Compound  Space group  System  Theory  Remark  Result  experiment
Al4Au3La2Si2  No. 65  neutral La_i, 33-atom supercell, referenced to the pure elements  OFR2  doubtful: it includes the strain energy of another functional's geometry  defect formation enthalpy ΔHf 2.05 eV  -
A15 IrNb3  -  -  r²SCAN  -  average DOS within approximately ±0.4 eV of the Fermi level 0.692 states/eV per atom  -
AlInAsSb  No. 156  neutral V_Al, 36-atom supercell, referenced to the pure elements  SevenNet-0+D3(BJ) (machine-learned potential)  -  defect formation enthalpy ΔHf 1.39 eV  -
Zr3NbC2N2  R-3m  (11-20) surface, 6.4 Å film  HSE12  -  computed electronic band gap 0.00 eV  -
Al2Ba3Ge2  No. 71  (100)-oriented surface, d_slab = 6.5 Å  GGA-PBEsol  -  average DOS within approximately ±0.2 eV of the Fermi level 0.620 states/eV per atom  -
SnGeO3  P21/c  sheet, 1 layer  vdW-DF3-opt2  -  valence band maximum below the vacuum level 6.13 eV  -
Al3Pt3Zr2Hf  No. 38  -  LDA (VWN)  doubtful: it includes the strain energy of another functional's geometry  formation energy referenced to the P-62m phases of HfPtAl and ZrPtAl -0.629 meV per atom  -
In3Ag13  No. 38  Hg_In (next to 11 Ag and 1 In), 1-in-6 replacement  r²SCAN  -  unit cell dimension a 8.366 Å; lattice parameter b 8.208 Å; lattice parameter c 8.449 Å; doped-site bond distance d_avg, averaged over the 12 nearest neighbours 2.967 Å; relative change in volume per atom -0.007 %  -
CsHPtF6  No. 5  -  HISS  -  computed widest band gap in the vicinity of the Fermi level 5.846 eV; computed energy separation between the highest filled and lowest empty states 5.846 eV  -
Sc3CuZn3Si2  P31m  Sn substituting for Si, 1 in 6  MS-PBEl  -  average DOS within approximately ±0.4 eV of the Fermi level 0.306 states/eV per atom  -
AlGa4Sb5  No. 82  (100)-oriented surface, d_slab = 14.5 Å  HISS  -  computed smallest valence-to-conduction band gap at the same k-point 1.259 eV  Al0.2Ga0.8Sb (alloy, F-43m): band gap = 0.94 eV (300 K, cast ingot, p-type 8.6e17 to 2.8e18 cm-3, optical)
BiIn2LiSeS  No. 44  -  GGA-PBEsol  -  volume per atom 28.0 Å³/atom  -